First-principles data

* cubic Li2PtAl (space group F-43m, No. 216): PBEsol c44 66.18 GPa, Poisson's ratio (Voigt–Reuss–Hill average) 0.305, longitudinal sound velocity v_l (polycrystalline) 4.487 km/s, transverse wave speed c_T in a polycrystalline solid 2.375 km/s, Debye characteristic temperature from elastic data 332.4 K
* hexagonal V2GaB (space group P63/mmc, No. 194): PET-OMAD-S (machine-learned potential) c44 132.9 GPa, Poisson's ratio (Voigt–Reuss–Hill average) 0.209, longitudinal sound velocity v_l (polycrystalline) 6.931 km/s, transverse wave speed c_T in a polycrystalline solid 4.204 km/s, Debye characteristic temperature from elastic data 600.5 K